DFT results

Cl_S in free-standing monolayer 2H-WS2 under 2% biaxial compressive strain; HSE06; charge state with the lowest formation energy at midgap EF 1 e; highest stable charge state 1 e; most negative stable charge state -1 e
vacant Si site in freestanding monolayer WSi2N4; HSE06 (remark: a further charge may be stable); charge state with the lowest formation energy at midgap EF -2 e; highest stable charge state 0.00 e; most negative stable charge state -2 e
Hf-for-Te substitution in a freestanding 2H-phase MoTe2 monolayer; dielectric-dependent range-separated hybrid r²SCAN; charge state with the lowest formation energy at midgap EF 0.00 e; highest stable charge state 1 e; most negative stable charge state -1 e
P replacing one Se atom in isolated 1L puckered SnSe; r²SCAN+rVV10; charge state with the lowest formation energy at midgap EF -1 e
V_Mo–Vac_S defect complex in free-standing monolayer 2H-MoS2; rev-vdW-DF2; charge state with the lowest formation energy at midgap EF -1 e
an adatom of Ni on free-standing monolayer GaS; rev-vdW-DF2; charge state with the lowest formation energy at midgap EF 0.00 e
vacancy on an outer site of N in free-standing monolayer MoSi2N4; HSE06; charge state with the lowest formation energy at midgap EF 0.00 e; highest stable charge state 1 e; most negative stable charge state -1 e
Br on S's site in free-standing monolayer 1T-HfS2; r²SCAN+rVV10; charge state with the lowest formation energy at midgap EF 1 e
in-layer H interstitial defect in free-standing ML 1T-ZrS2; dielectric-dependent range-separated hybrid r²SCAN; charge state with the lowest formation energy at midgap EF 1 e; highest stable charge state 1 e; most negative stable charge state -1 e
a vacancy of Se in free-standing monolayer 1T-PtSe2; dielectric-dependent range-separated hybrid r²SCAN; charge state with the lowest formation energy at midgap EF 0.00 e; highest stable charge state 1 e; most negative stable charge state -1 e
a vacancy of Ge in free-standing monolayer GeS (puckered); r²SCAN+rVV10; charge state with the lowest formation energy at midgap EF 0.00 e
complex of two neighboring N_Se defects, one in each Se plane, in free-standing single-layer 2H-WSe2; dielectric-dependent range-separated hybrid r²SCAN; charge state with the lowest formation energy at midgap EF 0.00 e; highest stable charge state 0.00 e; most negative stable charge state -2 e
Cl_Se defect in a free-standing 1T-HfSe2 monolayer; r²SCAN+rVV10; charge state with the lowest formation energy at midgap EF 1 e
SH on P's site in free-standing monolayer phosphorene; dielectric-dependent range-separated hybrid r²SCAN; charge state with the lowest formation energy at midgap EF 0.00 e; sole thermodynamically stable charge 0.00 e
N adatom at the S surface of suspended single-layer Janus 2H-MoSSe; rev-vdW-DF2; charge state with the lowest formation energy at midgap EF 0.00 e
substitutional In on the B site (In_B) in freestanding monolayer h-BN; dielectric-dependent range-separated hybrid r²SCAN; charge state with the lowest formation energy at midgap EF 0.00 e; highest stable charge state 0.00 e; most negative stable charge state -2 e
Br_Se defect in a free-standing 1T-ZrSe2 monolayer; HSE06; charge state with the lowest formation energy at midgap EF 1 e; highest stable charge state 1 e; most negative stable charge state 0.00 e
O2 on Se's site in free-standing monolayer GaSe; dielectric-dependent range-separated hybrid r²SCAN (remark: a charge is only barely stable); charge state with the lowest formation energy at midgap EF 0.00 e; highest stable charge state 0.00 e; most negative stable charge state -2 e
Se_S defect in a free-standing 1T-PtS2 monolayer; rev-vdW-DF2; charge state with the lowest formation energy at midgap EF 0.00 e
Ga adatom on free-standing monolayer GaTe; HSE06; charge state with the lowest formation energy at midgap EF 1 e; highest stable charge state 1 e; most negative stable charge state 0.00 e
Mo-for-W substitution in a freestanding 2H-phase WTe2 monolayer; r²SCAN+rVV10; charge state with the lowest formation energy at midgap EF 0.00 e
Ru_ad on free-standing ML 2H-MoSe2; rev-vdW-DF2; charge state with the lowest formation energy at midgap EF 0.00 e
B_In in free-standing monolayer InSe; dielectric-dependent range-separated hybrid r²SCAN (remark: a charge is only barely stable); charge state with the lowest formation energy at midgap EF 0.00 e; highest stable charge state 2 e; most negative stable charge state 0.00 e
vacant Cl site in freestanding monolayer BiOCl; rev-vdW-DF2; charge state with the lowest formation energy at midgap EF 1 e
an adatom of Au on free-standing monolayer PdSe2 (pentagonal); HSE06; charge state with the lowest formation energy at midgap EF 0.00 e; highest stable charge state 1 e; most negative stable charge state -1 e
single-atom F adsorbate on free-standing puckered SnS monolayer; r²SCAN+rVV10; charge state with the lowest formation energy at midgap EF -1 e